Calculated properties

When aniline adsorbed on β-Si3N4(0001) with 6.0 Cl and 6.0 NH per nm² (coverage 0.67 per nm², intact) is calculated with r2SCAN+rVV10, the deformation energy of the surface is 0.00 eV, the deformation energy of the adsorbate is 0.00 eV, the interaction energy of the deformed adsorbate and surface is -0.41 eV and the nonlocal dispersion term of the adsorption energy is -0.27 eV.
When C$_2$H$_6$ on clean Ta(110) (coverage 0.81 per nm², intact) is calculated with r2SCAN+rVV10, the deformation energy of the surface is 0.08 eV, the deformation energy of the adsorbate is 0.03 eV, the interaction energy of the deformed adsorbate and surface is -0.36 eV and the nonlocal dispersion term of the adsorption energy is -0.21 eV.